Simulation summary

gaseous In(CH3)(NH2)2 / ωB97X-D3(BJ) / molecular dipole moment: 1.33 D
perovskite cell of 8 SrZrO₃ units with 1 of its zirconium atoms replaced by silicon, space group R3̄, zero stress, pseudocubic axes with a ≤ b ≤ c / LDA (remark: the same calculation in PBEsol on the r2SCAN+rVV10 structure missed its lab check) / optical dielectric constant along the a axis: 4.62 / optical dielectric constant along the b axis: 4.62 / electronic (ion-clamped) permittivity along c: 4.62
diamond cubic Si [Fd-3m], B on Si's site next to N on Si's site, net spin 0 μB at charge 0 and 1 μB at charge -1 / HISS (remark: from an extrapolated curve; such barriers missed their lab check, and real ones can be far lower) / classical activation energy for hole capture at charge -1, from the CC diagram: 2.26 eV
HfO₄Zr [#7], tungsten on the hafnium site neighboring lanthanum on the hafnium site, alloy with ordered site occupancies, energetically preferred defect structure taken separately for each charge / HSE06 (remark: the supercell may bias an open shell's anisotropy; not checked against measurements) / (+1/0) charge transition level above the VBM at -1.5% hydrostatic volume change: 3.264 eV / defect level E(+1/0) − Ev, (001) biaxial strain of -2%: 3.215 eV / thermodynamic transition level ε(+1/0) relative to the valence band maximum, uniaxial stress along [100] giving -1% strain: 3.213 eV / thermodynamic transition level ε(+1/0) relative to the valence band maximum, uniaxial stress along [100] giving +1% strain: 3.304 eV
gas-phase dissociative electron attachment e⁻ + GaCl2(hmds) → GaCl(hmds)⁻ + Cl, hmds: bis(trimethylsilyl)amido / B2GP-PLYP-D3(BJ)//ωB97X-D3(BJ) (remark: not checked against measurements) / thermochemical reaction threshold ΔE(0 K): 1.73 eV
bare Cu(100), O atom (in C5O5W; bonded to C; one of 5 alike) of reacted W(CO)6 (split into C5O5W (on Cu) and CO (on Cu)), coverage 0.99 per nm² / r2SCAN on r2SCAN+rVV10 geometries (remark: other products may be lower) / ground-state QTAIM charge of O: -1.14 e / final-state partial charge on O from Bader analysis, including the charge of the core hole: -0.74 e / screening electrons gained by the adsorbate with the core hole (Bader count, which overstates charge transfer): 0.81 / full span of initial-state O 1s XPS shifts within the set of like atoms (highest − lowest): 0.16 eV
α-Al₂O₃ [#167], lanthanum on the aluminum site neighboring lanthanum on the aluminum site, charge +1, spin 1/2, about C1 symmetry, nucleus: Al with 6 O at 1.81 to 1.97 Å, 1.97 Å from the atom with the most spin / PBEsol on HSE06 geometries / ∫(ρ↑ − ρ↓) dV over the atom's Voronoi cell: 0.003 electrons
non-crystalline In–Ga–Zn oxide with [In]:[Ga]:[Zn] = 3:1:1, O atom (bonded to 1 In and 2 Ga; 2.97 Å from the defect) at interstitial H (charge -1; as H on metal; nearest metals In at 1.9 Å, In at 1.9 Å, Ga at 3.2 Å, Ga at 3.3 Å and Ga at 3.3 Å) / LAK on r2SCAN geometries (remark: such values missed their lab check; a learned potential made the glass; usually not the lowest form at this charge) / ¹⁷O NMR quadrupolar coupling parameter C_Q: 4.10 MHz
I-substituted R3m InGaZnO₄ (O-site fraction 1.56%, dopant density 7.7×10²⁰ cm⁻³), layered host with Ga and Zn in separate planes, neutral periodic dopants, site surrounded by 1 Ga and 3 Zn, undoped r2SCAN lattice kept, no SOC / LAK on r2SCAN geometries (remark: not checked against measurements) / VBM shift upon doping, with host-core alignment: -0.011 eV / remaining spectral weight at the top of the valence band: 63 % / I character at the top of the valence band: 15 % / doping-induced conduction band edge shift (aligned at the host cores): 0.016 eV / unfolded spectral weight of the conduction band minimum: 97 % / percentage contribution of iodine to the conduction band minimum (CBM): 0.7 %
reaction AlH(CH3)2* → AlH(CH3)* + CH3* on Al-terminated θ-CuAl2(001) precovered with 3.8 (Cp) per nm², cell cross-section 1.83 nm^2 / rev-vdW-DF2 (remark: the barrier may be far too high, as the path may not begin at the reactant's lowest pose; the saddle has no imaginary mode on a rigid slab; the surface itself rearranges; the layer rearranges into a higher form than its reference, and a lower one may exist; the search may have missed a lower arrangement of the layer) / TS Al···C distance (bond cleavage): 2.62 angstrom / Bader charge on the adsorbate in the transition state (net): -0.08 e / zero-point energy correction to the forward activation energy: 0.03 eV
homogeneous gas reaction RuOF₄ + HBr → Ru(OH)BrF₄ (addition route) / ωB97M-V//ωB97X-D3(BJ) (remark: not checked against measurements; spin-contaminated; part of the path wasn't followed, so the barrier may be higher; a far lower saddle may exist) / TS enthalpy relative to isolated reactants (triplet surface, T = 298 K): 120.3 kJ/mol
Sb_4 on single-layer MoTe₂, energetically preferred flat adsorption geometry / r2SCAN+rVV10 / shortest Sb-Sb distance in the cluster: 2.77 angstrom / shortest distance to a surface Te atom: 3.64 angstrom / qB(cluster): 0.05 e / Hirshfeld-partitioned net spin moment on the supported cluster: 0.1 μ_B / cluster–substrate binding energy excluding the relaxation of the detached cluster (positive = bound): 0.76 eV
4H-SiC [P63mc], vanadium (V, which isn't a vacancy) on Si's site next to a vacancy of C, in its lowest form at each charge / r²SCAN (remark: not checked against measurements) / lowest principal value of the force dipole tensor at defect charge q = -1, Fermi level at the top of the valence band (positive when it dilates the crystal): -14.1 eV / middle of the three eigenvalues of the elastic dipole P, charge state q = -1, Fermi level pinned at the VBM, P > 0 for expansion: 4.9 eV / P1 in the -1 charge state for EF = Ev (elastic dipole principal values ordered P1 ≥ P2 ≥ P3, positive for dilatation of the crystal): 4.9 eV
a-InGaZnO₄ functionalized with OH at 6.9 groups/nm², Hf atom (in Cl2HHfO; bonded to O and 2 Cl, and to 3 O of the surface) of the adsorbed product of the step O-HfCl3* + H2O → O-HfCl2(OH)* + HCl (earlier: HfCl4 binds at O-H and loses Cl as HCl), 0.86 nm⁻² coverage / HSE06 ΔSCF on r2SCAN+rVV10 geometries (remark: its lab check passed, but had no case like this; one small patch, and a learned potential made the glass; the surface is metastable, as it has a lower form; its calibration, in a metal, may not carry over; the product may have lower forms; less sure for a transition metal in a compound) / Hf 4f7/2 BE (vs. E_vac of the adsorbate-free surface, one-point calibration to experiment): 21.13 eV
Co [#225], free-standing [110] nanowire (d = 0.99 nm), 18-atom repeat unit / PBEsol (remark: this method missed its lab check on elements' work functions) / work function: 4.65 eV
polar orthorhombic (Pca21) Hf₀.₅Zr₀.₅O₂ with Sc on 12.5% of the cation sites and compensating vacancies on 3.12% of the O sites, biaxially strained (0%) (111) film, single Hf₁₄Zr₁₄Sc₄O₆₂ SQS, coherent polarization reversal through the tetragonal structure / LDA (remark: not checked against measurements) / energy barrier to polarisation reversal, ΔEb: 19.1 meV per formula unit / energy difference between the reversed and initial states at fixed dopant positions: 8.9 meV per formula unit / ½ΔP on switching, c-axis component: 41.5 μC cm⁻²